| crystal | symmetry | system | method | result |
|---|---|---|---|---|
| Al3 As3 Ga2 Sb2 | Cm | +1% isotropic strain within the (001) plane | r2SCAN meta-GGA | energy relative to the unstrained cell 1.936 meV/atom; mean in-plane stress, positive in tension 1.218 GPa |
| 2H-barium nickelate | - | under uniaxial strain of -2% in the [0001] direction | GGA-PBEsol | energy relative to the unstrained cell 4.025 meV/atom; uniaxial stress, positive in tension -5.047 GPa |
| Ba2 Bi1 K2 Sb1 | P-4m2 | -2.25% isotropic strain within the (100) plane | GGA-PBEsol | energy relative to the unstrained cell 5.036 meV/atom; mean in-plane stress, positive in tension -0.796 GPa |
| aluminum nitride (AlN) | R3m | under uniaxial strain of +0.8% in the [0001] direction | PBEsol+D3(BJ) | energy relative to the unstrained cell 0.815 meV/atom; uniaxial stress, positive in tension 3.138 GPa |
| Mg2Y2LuIn | P-3m1 | -0.75% biaxial strain in the (0001) plane | PET-OMAD-S (machine-learned potential) | energy relative to the unstrained cell 1.136 meV/atom; mean in-plane stress, positive in tension -0.965 GPa |
| Na2 P2 Th1 | P-3m1 | uniaxial [0001] strain of +4.5%, laterally clamped | PET-OMat-S+D3(BJ) (machine-learned potential) | energy relative to the unstrained cell 8.669 meV/atom; uniaxial stress, positive in tension 2.386 GPa |
| Mg2 S3 Te2 Zn3 | R3m | under uniaxial strain of -1% in the [1-100] direction | PET-OMat-S (machine-learned potential) | energy relative to the unstrained cell 0.446 meV/atom; uniaxial stress, positive in tension -0.574 GPa |
| barium calcium tungstate (Ba2CaWO6) | C2/m | under uniaxial strain of +2% in the [001] direction | GGA-PBEsol | energy relative to the unstrained cell 2.892 meV/atom; uniaxial stress, positive in tension 3.188 GPa |